Calculated properties

La2Sc (C2/m) was studied in r2SCAN meta-GGA, where its log moment slope with log volume equals 1.40 and its hydrostatic bulk modulus equals 28.7 GPa.
Fe4O5F3 (P1) was studied in r²SCAN+U, where its nearest neighbours (Fe–O) equals 1.82 Å and its nearest neighbours (Fe–F) equals 1.99 Å.